Q: What does DFT (r2SCAN) give for cubic CaBaH3 (Pm-3m)?
A: The formation energy from the elements is -0.49 eV per atom.

Q: What does DFT (r2SCAN) give for hexagonal TaSnS2 (P-6m2)?
A: The formation energy from the elements is -0.94 eV per atom.

Q: What does DFT (r2SCAN) give for trigonal Ir2NaO6 (P-31m)?
A: The formation energy from the elements is -0.95 eV per atom.

Q: What does DFT (r2SCAN) give for trigonal GeWN2S (P3m1)?
A: The formation energy from the elements is -0.49 eV per atom.

Task: estimate the r2SCAN+rVV10 result for rhombohedral BiAg2Cs (R-3m).
Answer: formation energy from the elements -0.10 eV per atom

Q: What does DFT (r2SCAN) give for tetragonal ReBa3N4F (I4/mcm)?
A: The formation energy from the elements is -1.58 eV per atom.

Q: What does DFT (r2SCAN) give for cubic PbP (Fm-3m)?
A: The formation energy from the elements is 0.13 eV per atom.

Q: What does DFT (r2SCAN) give for orthorhombic CuMn2LiAs2 (Ibam)?
A: The formation energy from the elements is -0.45 eV per atom.

Task: estimate the DFT (PBEsol) result for orthorhombic Ir2Lu2B (Immm).
Answer: formation energy from the elements -0.69 eV per atom

Q: What does r2SCAN+rVV10 give for LaAcBr6 (P-6)?
A: The formation energy from the elements is -2.34 eV per atom.

Task: estimate the DFT (PBE) result for tetragonal LaSBr (P4/nmm).
Answer: formation energy from the elements -2.10 eV per atom

Q: What does r2SCAN+rVV10 give for hexagonal HgNaP (P63/mmc)?
A: The formation energy from the elements is -0.27 eV per atom.

Q: What does r2SCAN+rVV10 give for tetragonal Ir2SrBP (I4mm)?
A: The formation energy from the elements is -0.78 eV per atom.

In the lab, CdTe (F-43m) shows a formation enthalpy of -100 kJ/mol (β).
Q: What does PBE0 give for zinc-blende CdTe (F-43m)?
A: The formation energy from the elements is -0.61 eV per atom.

Task: estimate the r2SCAN+U result for rhombohedral V2Li11O4F9 (R-3m).
Answer: formation energy from the elements -2.96 eV per atom

Q: What does DFT (r2SCAN) give for rhombohedral PbPoO3 (R3c)?
A: The formation energy from the elements is -1.11 eV per atom.

Task: estimate the DFT (r2SCAN) result for cubic MoSnO4 (P213).
Answer: formation energy from the elements -1.89 eV per atom

Q: What does r2SCAN+rVV10 give for Hf3TiN2Cl4 (P3m1)?
A: The formation energy from the elements is -1.90 eV per atom.

Q: What does r2SCAN+rVV10 give for orthorhombic ZnRb2Cl4 (Pnma)?
A: The formation energy from the elements is -1.99 eV per atom.

Q: What does r2SCAN+rVV10 give for tetragonal AgCaTeF (P4/nmm)?
A: The formation energy from the elements is -2.09 eV per atom.

Task: estimate the optB86b-vdW result for rhombohedral BiPbTe3 (R3m).
Answer: formation energy from the elements -0.18 eV per atom

Q: What does rev-vdW-DF2 give for monoclinic KAsS2 (Pc)?
A: The formation energy from the elements is -0.69 eV per atom.

Q: What does DFT (r2SCAN) give for monoclinic TiCeO4 (P21/c)?
A: The formation energy from the elements is -3.48 eV per atom.

Task: estimate the DFT (r2SCAN) result for LiCa2AgAs2 (Pmc21).
Answer: formation energy from the elements -1.07 eV per atom